r2SCAN gives WGeSi in No. 72 (-2.4% strain applied along the [010] axis) a D(E) averaged from about 0.4 eV below to about 0.4 eV above E_F of 0.161 states/eV per atom, a strain energy of 11.88 meV/atom and a uniaxial stress σ (positive in tension) of -11.18 GPa.